Simulation summary

At the PBEsol+D3(BJ) level, Ag4Ga4S6TeSe [P1] (remark: doubtful: it includes the strain energy of another functional's geometry) shows an energy of mixing from Ag2Ga2S3Se and Ag2Ga2S3Te in the C2 structure of 1.990 meV/atom.